Calculated properties

1. Fe5Ga7 (I4mm): PBEsol+DMFT largest lasting magnetic moment of any d shell in the paramagnetic regime 1.261 μB, largest instantaneous d-shell moment m_inst 2.082 μB, quasiparticle mass enhancement 1/Z 2.653